crystal & system & method & remark & thermodynamic transition level ε(0/-1) relative to the valence band maximum of amorphous In$_{2}$O$_{3}$ [eV] \\
\hline
In substituting for Hf near the a-HfO$_{2}$/a-In$_{2}$O$_{3}$ interface & 1.3 Å into the amorphous HfO2 from interface 1, at a site bonded to 6 O & TASK & one site in one model; a metastable level in HSE06; not converged with the cell's size; the same calculation in HSE06 missed its lab check & 0.35 \\